{"compound": "gas-phase reaction of IrF₆ with (CH₃)₃CNH₂ to form Ir((CH₃)₃CNH)F₅ by proton transfer and HF elimination", "method": "ωB97X-D3(BJ)", "remark": "spin-contaminated", "length of the new iridium–nitrogen bond in the first reaction product [Å]": 1.94, "MBO(Ir–N) for the new bond in the first product": 0.91, "net atomic charge of Ir in the first product by Hirshfeld partitioning [e]": 0.68}